First-principles data

compound	space group	case	functional	remark	result
intermetallic Mg5ZnIn2	C2/m	Pb_{In}, 1 in every 8 substituted	DFT (PBEsol)	-	density of electronic states g(E) within roughly 0.4 eV on either side of the Fermi level 0.380 states/eV per atom
AgCuZnGeTe4	I-4	-	vdW-DF2	-	density of electronic states g(E) within roughly 0.4 eV on either side of the Fermi level 0.213 states/eV per atom
ScAg2Sb (scandium silver antimonide)	P4/mmm	Sb_{Sc}[0], 32-site supercell	r2SCAN-L	-	density of electronic states g(E) within roughly 0.4 eV on either side of the Fermi level 0.320 states/eV per atom
NbMo3Se4Te4	P3m1	I_{Te} (site 2 of 4), I doping level: 25%	r2SCAN+rVV10	doubtful: the average over energy may be far from the value at the Fermi level itself, and can even change the other way	density of electronic states g(E) within roughly 0.4 eV on either side of the Fermi level 0.194 states/eV per atom
Sc3Cu6Ga5	C2/m	neutral Sc vacancy (12-fold site), 28-atom cell	SOGGA	-	density of electronic states g(E) within roughly 0.4 eV on either side of the Fermi level 0.486 states/eV per atom
PdNiGe (palladium nickel germanide)	P4/nmm	In_{Pd}, In doping level: 25%	DFT (r2SCAN)	-	density of electronic states g(E) within roughly 0.4 eV on either side of the Fermi level 0.464 states/eV per atom
Ca3YHf2As6	C2/m	neutral Hf vacancy, 36-atom cell	rMS-RPBEl	-	density of electronic states g(E) within roughly 0.4 eV on either side of the Fermi level 0.444 states/eV per atom
Nb2W2S7Se	P1	-	r2SCAN+D3(BJ)	-	density of electronic states g(E) within roughly 0.4 eV on either side of the Fermi level 0.457 states/eV per atom
ZrNb5N6 (zirconium niobium nitride)	P-6m2	V_{N}[0] (site 3 of 3), 48-site supercell	r2SCAN+SOC	-	density of electronic states g(E) within roughly 0.4 eV on either side of the Fermi level 0.300 states/eV per atom
intermetallic Zr2Fe3Ni	R-3m	Fe_{Ni}[0], 24-site supercell	DFT (PBEsol)	not the ground state	density of electronic states g(E) within roughly 0.4 eV on either side of the Fermi level 1.090 states/eV per atom; spin polarization near E_F -16.49 %; largest single-site spin moment (m_max) 1.558 μ_B
Hf3Zr3NbN7 (hafnium zirconium niobium nitride)	Cm	-	DFT (LDA)	-	density of electronic states g(E) within roughly 0.4 eV on either side of the Fermi level 0.323 states/eV per atom
MgRuAs (magnesium ruthenium arsenide)	Pnma	N_{i}[0], 24-site supercell	optB86b-vdW	-	density of electronic states g(E) within roughly 0.4 eV on either side of the Fermi level 0.425 states/eV per atom
Mg2Ir2Si (magnesium iridium silicide)	C2/m	Au_{Ir}, 1 in every 12 substituted	DFT (r2SCAN)	-	density of electronic states g(E) within roughly 0.4 eV on either side of the Fermi level 0.348 states/eV per atom
La2PtGe3 (lanthanum platinum germanide)	Pmm2	Lu_{La} (next to 10 Ge and 2 Pt), 1 in every 8 substituted	DFT (r2SCAN)	-	density of electronic states g(E) within roughly 0.4 eV on either side of the Fermi level 0.405 states/eV per atom
Ti6TaMoCu4	I4/mmm	-	hybrid DFT (HSE06)	-	density of electronic states g(E) within roughly 0.4 eV on either side of the Fermi level 0.955 states/eV per atom; largest normal-mode wavenumber at the simulation cell's Brillouin-zone center 267.1 cm^-1
intermetallic NbW3	Fm-3m	V_{Nb}[0], 32-site supercell	hybrid DFT (HSE06)	-	density of electronic states g(E) within roughly 0.4 eV on either side of the Fermi level 0.436 states/eV per atom